Calculations on the exchange reaction TaF5(g) + Ga(CH3)3(g) → Ta(CH3)F4(g) + Ga(CH3)2F(g) with collision-limit rate theory on CCSD(T)//ωB97X-D3(BJ) (remark: not checked against measurements; no saddle was found, and the real rate may be far lower) yield a log10 of an upper limit on the rate constant (cm³ molecule⁻¹ s⁻¹) at 100 °C in the high-pressure limit of -13.9, a log10 of an upper limit on the rate constant (cm³ molecule⁻¹ s⁻¹) at 200 °C in the high-pressure limit of -12.7, a log10 of an upper limit on the rate constant (cm³ molecule⁻¹ s⁻¹) at 300 °C in the high-pressure limit of -11.9 and a log10 of an upper limit on the rate constant (cm³ molecule⁻¹ s⁻¹) at 400 °C in the high-pressure limit of -11.3.

With collision theory for hard spheres 5 Å across, we obtain for the gas-phase ligand exchange NbCl5 + In(CH3)3 → Nb(CH3)Cl4 + In(CH3)2Cl (remark: not checked against measurements; no saddle was found, and the real rate may be far lower) a log10 of an upper limit on the rate constant (cm³ molecule⁻¹ s⁻¹) at 100 °C in the high-pressure limit of -9.7, a log10 of an upper limit on the rate constant (cm³ molecule⁻¹ s⁻¹) at 200 °C in the high-pressure limit of -9.6, a log10 of an upper limit on the rate constant (cm³ molecule⁻¹ s⁻¹) at 300 °C in the high-pressure limit of -9.6 and a log10 of an upper limit on the rate constant (cm³ molecule⁻¹ s⁻¹) at 400 °C in the high-pressure limit of -9.5.